{"compound": "monoclinic HfO2", "space_group": "P21/c", "system": "La on Hf's site next to interstitial Cu, charge -2, atom: Cu with 3 O at 1.94 to 2.44 Å and 4 Hf at 2.56 to 2.80 Å, part of the defect", "method": "HSE06 ΔSCF on r2SCAN geometries", "remark": "such values missed their lab check, which had only other elements", "Cu 2p BE shift referenced to the copper-on-hafnium defect with charge -3 [eV]": 2.29}